DFT results

[PBEsol] AlH3 (Fd-3m), neutral Al vacancy, 64-atom cell, Al-rich (remark: doubtful: it includes the strain energy of another functional's geometry): ΔEf = 7.05 eV
[PBEsol] wurtzite cadmium monoxide, (11-20) surface, 3.6 Å film: mean nearest-neighbour distance = 2.098 Å, slab thickness between the outermost nuclei = 1.882 Å, closest atom–atom distance = 2.098 Å
[PBE] Hg2ZnCdTe4 (I-42m) (remark: doubtful: the gap is so narrow that the bands may be inverted): hole eff. mass (directional harmonic avg.) = 0.052 m0
[PBE0] Pb5SSe2Te2 (R3m, #160), (11-20) surface, 6.6 Å film: electron affinity = 3.52 eV